{"compound": "NaGa2N5", "space_group": "Cmc2_1", "system": "start: r²SCAN", "method": "G₀W₀@r2SCAN", "lowest direct Eg^QP (G0W0 from r2SCAN) [eV]": 3.81, "energy difference between the lowest direct and fundamental quasiparticle gaps (G₀W₀, r²SCAN starting point) [eV]": 0.00}